Calculations on fluorite europium difluoride with r2SCAN yield an elastic modulus c11 of 124 GPa, an elastic modulus c12 of 53.5 GPa and an elastic modulus c44 of 31.3 GPa. When EuF2 (Fm-3m) is measured, the C11 is 107.4 GPa (fluorite, single crystal, 300 K, ultrasonic), the C12 is 43.4 GPa (fluorite, single crystal, 300 K, ultrasonic) and the C44 is 29.91 GPa (single crystal).

With r2SCAN, we obtain for Ca6 Cu3 N5 (P42mc) an elastic modulus c11 of 165 GPa, an elastic modulus c12 of 35.4 GPa, an elastic modulus c13 of 50.1 GPa, an elastic modulus c33 of 123 GPa, an elastic modulus c44 of 28.0 GPa and an elastic modulus c66 of 25.5 GPa.

Calculations on Ag1 Ca1 F6 (P-1) with r2SCAN yield an elastic modulus c44 of 57.3 GPa, an elastic modulus c55 of 25.2 GPa, an elastic modulus c66 of 9.9 GPa, an elastic modulus c14 of -12.0 GPa, an elastic modulus c15 of 2.3 GPa and an elastic modulus c16 of -3.1 GPa.

With r2SCAN+rVV10, we obtain for CsHg5Cl11 (C2/m) an elastic modulus c46 of 0.1 GPa.